crystal, space group, case, theory, result
sillenite-type TiBi₁₂O₂₀, -, carriers: electrons, HSE06 hybrid DFT, "m_e* (HSE06, lightest direction) 0.97 mₑ; m_e* (HSE06, heaviest direction) 0.97 mₑ; assured HSE06 electron DOS effective mass 1.66 mₑ; n-type Fermi surface complexity factor N_v*K* from HSE06 2.2; assured N_v*K* for electrons (HSE06) 2.2; minimum vertical separation between the two lowest conduction bands near the CBM (HSE06) 0.00 eV"
ordered Sr₄Sb₂Se₀.₅S₀.₅, "I4̄, no. 82", carriers: both, HSE06 hybrid DFT, "m_e* (HSE06, lightest direction) 0.17 mₑ; m_e* (HSE06, heaviest direction) 0.81 mₑ; density of states effective mass for electrons m_de with the HSE06 hybrid functional 0.40 mₑ; assured HSE06 electron DOS effective mass 0.40 mₑ; n-type Fermi surface complexity factor N_v*K* from HSE06 1.2; assured N_v*K* for electrons (HSE06) 1.2"